{"compound": "bare (0001) surface of α-Al₂O₃", "system": "etch step CF4(g) → CF2 (on 1 O) + 2 F (each on 1 Al), with the surface's O-Al formed, and O-Al parted (CF4 breaking its C-F bond), periodic surface cell, 1.37 nm² in area", "method": "rev-vdW-DF2//r2SCAN+rVV10", "remark": "not checked against measurements", "adsorption energy E_ads prior to reaction, with negative values for exothermic adsorption [eV]": -0.31, "reaction energy relative to the separated reactants [eV]": -2.43}
{"compound": "wurtzite GaN", "space_group": "P63mc", "system": "Li on Ga's site next to interstitial F, charge -1, atom: F with 1 N at 1.49 Å and 1 Li at 1.75 Å, part of the defect", "method": "HSE06 ΔSCF on r2SCAN geometries", "remark": "such values missed their lab check, which had only other elements", "F 1s BE shift referenced to the fluorine-on-nitrogen defect with charge +2 [eV]": -1.54}
{"compound": "dissociation of gaseous Cr(C₆H₆)(CO)₂ into Cr(C₆H₆)(CO) and CO", "method": "ωB97M-V//ωB97X-D3(BJ)", "remark": "not checked against measurements; a ground state's spin is unsure", "bond dissociation energy at 0 K [eV]": 1.29}
{"compound": "hydrolysis of the Si–Ge bond in the SiGe cluster model SiH₂(GeH₃)-GeH₃ by H2O in aqueous solution", "system": "in water alone, 1 additional explicit solvent water, direct route with no adduct", "method": "ωB97M-V/C-PCM//B3LYP-D4", "remark": "this method missed its lab check; ωB97M-V's barriers for Ge and SiGe are far above those from measured etch rates", "ΔG‡ at 25 °C (maximum rise in G from the reactants or any prior minimum) [kJ/mol]": 143.4, "decadic logarithm of the Eyring–Polanyi rate per bond in s⁻¹ at 25 °C in neat water": -12.3}
{"compound": "cubic (B1) Al₀.₇₅Sc₀.₂₅N with 8.33% cation-site Ti and 8.33% anion-site C substitution", "system": "fully relaxed, single Al₃₂Sc₁₂Ti₄C₄N₄₄ SQS", "method": "r2SCAN+rVV10", "effective coordination number around Al": 5.9, "d_mean(Al), bond length [angstrom]": 2.068, "effective coordination number around Sc": 5.9, "d_mean(Sc), bond length [angstrom]": 2.163, "effective coordination number around Ti": 5.7, "d_mean(Ti), bond length [angstrom]": 2.090}
{"compound": "ordered Ga₀.₅Al₀.₅Sb", "space_group": "P-4m2", "system": "Re incorporated on the Al sublattice, ordered alloy, under the most favorable growth conditions for the defect, Δμ_Re = -0.21 eV and Δμ_Al = -0.48 eV relative to the elemental phases", "method": "r2SCAN+rVV10 with HSE06 band edges", "remark": "the defect may not keep this charge in a larger cell; not checked against measurements", "defect formation energy at the valence band maximum (q = +2) [eV]": 3.26}
{"compound": "C", "space_group": "Fd-3m", "system": "S on C's site next to interstitial C, charge +1, spin 1/2, about C1 symmetry, nucleus: C with 4 C at 1.49 to 1.56 Å, 2.22 Å from the atom with the most spin", "method": "r2SCAN on HSE06 geometries", "site spin magnetisation (Voronoi-cell integration) [electrons]": 0.029}
{"compound": "bare (010)-oriented β-Ga₂O₃ surface", "system": "Mo atom (in ClMoO2; bonded to 2 O and Cl, and to 2 O of the surface) of reacted MoO2Cl2 (split into ClMoO2 (on Ga and O) and Cl (on Ga)), at a coverage of 0.73/nm²", "method": "r2SCAN ΔSCF on r2SCAN+rVV10 geometries", "remark": "not checked against measurements; the surface is metastable, as it has a lower form; other products may be lower; less sure for a transition metal in a compound", "ΔE_initial(Mo 3d5/2) relative to Mo bonded to 2 O and 2 Cl in MoO₂Cl₂(g) [eV]": 0.43}
{"compound": "Zn at the coincidence interface of W(001) with TiN(001)", "system": "one solute atom per 0.80 nm², matched at 8:9 surface cells, rotated by 45°, TiN strained by -0.2% and -0.2%", "method": "PBEsol", "remark": "not checked against measurements; an idealized interface, with no sites tried inside the TiN", "min E_seg vs. substitutional solute in bulk W (E_seg < 0: segregation favored) [eV]": -1.81}
{"compound": "hydroxylated m-ZrO₂ (001) with bridging OH at 7.5 per nm²", "system": "recoil ejection of H from the surface, hydrogen at the very top of the slab, attached through 1 H–O bond, recoiling perpendicularly outward, 0 K, 1.07 nm² cell", "method": "PBEsol on r2SCAN geometries", "remark": "not checked against measurements", "vertical dissociation energy for removing a neutral hydrogen atom at fixed geometry [eV]": 5.33}
{"compound": "(OH + H)/Si(100)-(2×1) with one pair on every dimer and all pairs oriented alike along the row", "system": "band of the Si-O stretch of O bonded to Hf and Si (mixed with the antisymmetric Hf-O stretch of O bonded to Hf and Si; the lower in wavenumber of 2 such; one mode per cell) at the reacting site after the step O-H* + O-HfCl3* → (O)2HfCl2* + HCl (earlier: HfCl4 binds at O-H and loses Cl as HCl), computational cell 1.2 nm² in area", "method": "PBEsol", "remark": "the product may have lower forms", "average length of the stretching bonds [angstrom]": 1.681}
{"compound": "gaseous GaMe2Br", "system": "name: bromodimethylgallium", "method": "binary-encounter-Bethe (BEB) theory on G0W0 levels//ωB97X-D3(BJ)", "remark": "this method missed its lab check", "peak electron-impact total ionization cross section (TICS) [Å²]": 13.8}